DFT results

With optB88-vdW//rev-vdW-DF2, we obtain for the reaction BH3* → BH2* + H* on Ru(10-15) precovered with 2.4 Me-amd per nm² (1.69 nm² cell, Me-amd: N,N'-dimethylacetamidinate) (remark: the same calculation in rev-vdW-DF2 missed its lab check on clean surfaces' barriers; any barrier to entering the layer is left out) an ETS relative to the gas-phase reactant of -2.35 eV.

With optB88-vdW//rev-vdW-DF2, we obtain for Mo((CH3)3CN)2Cl2(ads) → Mo(CH3C(CH2)(CH3)N)((CH3)3CN)Cl2(ads) + H(ads) on the Mo(110) surface precovered with 14.3 Al atoms per nm² (1.75 nm² surface supercell) (remark: the same calculation in rev-vdW-DF2 missed its lab check on clean surfaces' barriers) an ETS relative to the gas-phase reactant of -1.67 eV.

Calculations on the reaction Rh(EtCp)(chd)* → Rh(cyclo[CH2CHCHCHCHCH])(EtCp)* + H* on Rh(111) precovered with 1.3 (EtCp) per nm² (1.57 nm² cell, chd: 1,3-cyclohexadiene) with optB88-vdW//rev-vdW-DF2 (remark: the same calculation in rev-vdW-DF2 missed its lab check on clean surfaces' barriers; any barrier to entering the layer is left out) yield an ETS relative to the gas-phase reactant of -0.59 eV.